Simulation summary

Compound; Space group; Theory; Result
calcium europium iodide CaEu2I6; P-31m; r2SCAN+rVV10; "d_NN(Ca–I) 3.14 Å; d_NN(Eu–I) 3.22 Å"
GeHf4P; P4/mcc; r2SCAN; "shortest Ge–Ge bond length 2.65 Å; shortest P–P bond length 2.65 Å; d_NN(Hf–P) 2.73 Å"
C8H10N2O2; P2_1; r2SCAN+rVV10; "d_NN(H–N) 1.02 Å; d_NN(C–H) 1.08 Å; d_NN(C–O) 1.24 Å"
Cu-Zn-Al compound Cu6Zn5Al; Cmmm; r2SCAN; "d_NN(Cu–Al) 2.53 Å; d_NN(Cu–Zn) 2.53 Å"
barium yttrium copper fluoride Ba2YCu2F11; P3_2; r2SCAN; "d_NN(Cu–F) 1.86 Å; d_NN(Y–F) 2.14 Å; d_NN(Ba–F) 2.59 Å"
K2OsCl4F2; I4/mmm; r2SCAN+rVV10; "d_NN(Os–F) 1.90 Å; d_NN(Os–Cl) 2.35 Å; d_NN(K–Cl) 3.23 Å"
tantalum cobalt germanide Ta2Co3Ge; P6_3/mmc; r2SCAN; "shortest Co–Co bond length 2.36 Å; d_NN(Co–Ge) 2.39 Å; d_NN(Ta–Co) 2.73 Å"
rubidium mercury selenide Rb2HgSe; Fm-3m; r2SCAN+rVV10; "d_NN(Rb–Hg) 3.53 Å; d_NN(Rb–Se) 3.53 Å"
barium hafnium telluride BaHfTe3; Pnma; r2SCAN+rVV10; "d_NN(Hf–Te) 2.79 Å; d_NN(Ba–Te) 3.51 Å"
LaAu4Ge2; P42/mnm; r2SCAN; "d_NN(Au–Ge) 2.56 Å; d_NN(La–Ge) 3.16 Å"
manganese chromium oxide Mn6Cr9O20; Cm; r2SCAN+U; "d_NN(Mn–O) 1.95 Å; d_NN(Cr–O) 1.97 Å"
V-Mo-Fe compound V3MoFe2; Cmmm; r2SCAN; "d_NN(V–Fe) 2.55 Å; d_NN(V–Mo) 2.57 Å"
Mg2ZnMoN4; I-42m; r2SCAN; "d_NN(Mo–N) 1.86 Å; d_NN(Zn–N) 2.06 Å; d_NN(Mg–N) 2.07 Å"
Ta-Mo-Fe compound TaMo2Fe9; R-3m; r2SCAN; "shortest Fe–Fe bond length 2.38 Å; d_NN(Mo–Fe) 2.75 Å; d_NN(Ta–Fe) 2.76 Å"
scandium carbodiimide; C2/m; r2SCAN; "d_NN(C–N) 1.20 Å; d_NN(Sc–N) 2.19 Å"
SbSe4Y5; Immm; r2SCAN+rVV10; "d_NN(Y–Se) 2.87 Å; d_NN(Y–Sb) 2.92 Å"
Ca-Y-Ag-Al compound CaYAgAl; F-43m; r2SCAN; "d_NN(Ca–Ag) 3.17 Å; d_NN(Ca–Al) 3.17 Å; d_NN(Y–Ag) 3.17 Å"
C13H18N4O2; P-1; r2SCAN+rVV10; "d_NN(C–H) 1.08 Å; d_NN(C–O) 1.21 Å; d_NN(C–N) 1.34 Å; shortest N–N bond length 1.35 Å"
silver bismuth copper selenide AgBi2CuSe4; Pmn2_1; r2SCAN+rVV10; "d_NN(Cu–Se) 2.39 Å; d_NN(Ag–Se) 2.63 Å; d_NN(Bi–Se) 2.71 Å"
gold rhodium tin selenide AuRhSnSe3; Cmcm; r2SCAN; "d_NN(Au–Se) 2.50 Å; d_NN(Rh–Se) 2.51 Å; d_NN(Sn–Se) 2.75 Å"
C19H15O2P; P-1; r2SCAN+rVV10; "d_NN(H–O) 1.01 Å; d_NN(C–H) 1.08 Å; d_NN(C–O) 1.23 Å; shortest C–C bond length 1.39 Å; d_NN(C–P) 1.83 Å"
silver scandium tin telluride Ag2ScSn3Te6; C2/m; r2SCAN+rVV10; "d_NN(Sc–Te) 2.93 Å; d_NN(Ag–Te) 2.98 Å; d_NN(Sn–Te) 3.04 Å"
CH4NaO7P2Sm; P2_1/c; r2SCAN+rVV10; "d_NN(H–O) 0.97 Å; d_NN(H–C) 1.09 Å; d_NN(P–O) 1.51 Å; d_NN(Sm–O) 2.31 Å; d_NN(Na–O) 2.34 Å"
cesium terbium neptunium selenide Cs2Tb2NpSe6; C2/m; r2SCAN+rVV10; "d_NN(Np–Se) 2.83 Å; d_NN(Tb–Se) 2.88 Å; d_NN(Cs–Se) 3.59 Å"
YPd6Zn; P4/mmm; r2SCAN; "shortest Pd–Pd bond length 2.72 Å; d_NN(Pd–Zn) 2.72 Å; d_NN(Y–Pd) 2.85 Å"
tantalum niobium antimonide Ta2NbSb; P4_2/mmc; r2SCAN; "shortest Nb–Nb bond length 2.63 Å; shortest Ta–Ta bond length 2.63 Å; d_NN(Ta–Sb) 2.94 Å"
rhodium silicide Rh3Si7; Im-3m; r2SCAN; "shortest Si–Si bond length 2.36 Å; d_NN(Rh–Si) 2.45 Å"
Ir-Pd-Zn compound Ir2PdZn6; P-31m; r2SCAN; "shortest Zn–Zn bond length 2.39 Å; d_NN(Ir–Zn) 2.68 Å; d_NN(Pd–Zn) 2.69 Å"
C20H34N6NiO4; P-1; r2SCAN+rVV10; "d_NN(N–H) 1.02 Å; d_NN(H–C) 1.08 Å; d_NN(C–O) 1.25 Å; shortest C–C bond length 1.39 Å; d_NN(N–C) 1.43 Å; d_NN(N–Ni) 2.06 Å"
Y-Ni-Pt compound Y6NiPt; Pmc2_1; r2SCAN; "d_NN(Y–Ni) 2.73 Å; d_NN(Y–Pt) 2.77 Å"
Y-Ir-Ga compound YIr2Ga3; Cmcm; r2SCAN; "d_NN(Ir–Ga) 2.49 Å; d_NN(Y–Ga) 2.99 Å"
FeRh6Ga; C2/m; r2SCAN; "shortest Rh–Rh bond length 2.65 Å; d_NN(Fe–Rh) 2.66 Å; d_NN(Rh–Ga) 2.67 Å"